Calculated properties

Compound; Functional; Remark; Adsorption energy of the atom from vacuum, after it has incorporated into or reconstructed the surface [eV]
isolated Co adatom on Cu(100) whose top layer contains In at a fraction of 1/4; r²SCAN+rVV10; "this method missed its lab check on metal adatoms; the added element's arrangement is assumed; one such structure, met by chance"; -3.951